DFT results

crystal  symmetry  case  functional  result  lab value
HfFe₂  Fd3̄m  -  PBEsol  volume 13.7 A^3/atom  -
In₅Al₃N₈  P3m1  +1.6% (0001) biaxial strain, out-of-plane dimension fixed  PBE  me* 0.07 mₑ  -
baddeleyite-type TiO₂  -  -  r²SCAN  calculated electronic band gap 2.70 eV  TiO2 (phase not stated): band gap = 3.03 eV (300 K)
Sc₂NbCo₅B₂  P4/mbm  -  PBE  magnetization M 0.00 μ_B/atom  -